{"formula": "rhombohedral Fe-Pt compound Fe7Pt6 (10-11) surface", "sg": "R-3m, rhombohedral", "case": "d_slab = 12.2 Å", "xc": "DFT (PBEsol)", "magnetic moment per atom [μ_B/atom]": 1.65}
{"formula": "trigonal Ba3SeTe2", "sg": "P-3m1, trigonal", "xc": "HSE06 hybrid DFT", "cell volume per atom [A^3/atom]": 41.2}